crystal  symmetry  case  functional  remark  result
monoclinic MnTiVS4  No. 8  -  PET-OMat-S (machine-learned potential)  without LO-TO splitting  highest Γ-point phonon frequency 410 1/cm
orthorhombic Cs2TlI3  No. 71  -  DFT-r2SCAN  -  electron effective mass m* 0.56 m₀
monoclinic Fe3Ir8  No. 12  +2.25% shear strain between [001] and [010]  DFT-HSE06  -  mean density of states in a window of roughly ±0.4 eV centred on EF 0.483 states/eV per atom; spin polarisation in the vicinity of the Fermi level 5.07 %; highest spin moment of any atom 3.515 μB
monoclinic Ba2UAu2S5  No. 12  -  DFT-PBEsol  without LO-TO splitting  highest Γ-point phonon frequency 304 1/cm
hexagonal TiCr2AlC2  No. 194  +2.25% shear strain between [11-20] and [0001]  PBEsol+DMFT  -  calculated band gap 0.00 eV
CO2  Pnma  -  r2SCAN+D3(BJ)  doubtful  a-axis length 9.052 Å; cell length b 5.091 Å
monoclinic V4W5  No. 12  -  PET-OMat-S (machine-learned potential)  -  cell volume per atom 14.9 Å^3/atom
tetragonal PbSn2Mg2Te5  No. 107  +3% uniaxial strain along [110]  DFT-HSE06  -  calculated band gap 0.74 eV
rhombohedral Fr3Cs2AgSbP  No. 160  -  DFT-PBEsol  -  cell volume per atom 41.4 Å^3/atom
hexagonal NaPuCO5  No. 194  +1.2% biaxial strain in the (11-20) plane  DFT-PBEsol  doubtful  hole effective mass (harmonic mean over directions) 9.066 m₀
monoclinic Sb3AsSeS2  No. 8  on the lattice of Tl3AsSeS2  r2SCAN+rVV10  -  average nearest-neighbor distance ⟨dNN⟩ 2.459 Å; average of the 2 shortest interatomic distances from the Sb site 2.654 Å
orthorhombic Pb2Hg3S4Se  No. 44  -  MS-PBEl  doubtful: it includes the strain energy of another functional's geometry  E_form -0.14 eV per atom
SrPbOSe2  Pnma  -  r2SCAN+rVV10  -  cell volume per atom 23.9 Å^3/atom
hexagonal ScZrSnN  No. 187  -  DFT-PBEsol  -  cell volume per atom 16.7 Å^3/atom
tetragonal BaTa7O9  No. 123  -  DFT-r2SCAN  -  mean density of states in a window of roughly ±0.4 eV centred on EF 0.189 states/eV per atom; isotropic shear modulus μ (Hill approximation) 148.1 GPa; modulus of elasticity (Hill average) 367.3 GPa; elastic stiffness coefficient c11 534.4 GPa; elastic stiffness coefficient c12 106.9 GPa; elastic stiffness coefficient c13 113.4 GPa
orthorhombic UIrSi  No. 62  -  DFT-PBEsol  -  cell volume per atom 17.3 Å^3/atom
Y4SeTe5  C2/m  -2.4% biaxial strain in the (010) plane  DFT-PBEsol  -  mean density of states in a window of roughly ±0.2 eV centred on EF 0.180 states/eV per atom; E_strained − E_unstrained 8.423 meV per atom; avg. in-plane stress (+ = tension) -1.804 GPa
monoclinic K2Ge2Se5  No. 14  -  DFT-PBEsol  doubtful  hole effective mass (harmonic mean over directions) 2.039 m₀
orthorhombic TiNiSi2  No. 31  -  DFT-HSE06  -  mean density of states in a window of roughly ±0.2 eV centred on EF 0.202 states/eV per atom
Hf2CoIr2NiAl2  P-4m2  -  DFT-r2SCAN  -  magnetic moment 0.15 μB/atom
Fr2NiH4  I4/mmm  at 4.5 GPa  DFT (LDA)  doubtful  hole effective mass (harmonic mean over directions) 5.009 m₀
tetragonal Li5HCl4  No. 139  +2% uniaxial strain along [110]  DFT-r2SCAN  -  E_strained − E_unstrained 0.814 meV per atom; uniaxial stress (tension positive) 0.941 GPa
rhombohedral Cd2Mg5S4Se3  No. 160  -  DFT-HSE06  -  calculated band gap 2.37 eV
monoclinic CoIn4Ni8  No. 12  -  DFT-PBEsol  -  calculated band gap 0.00 eV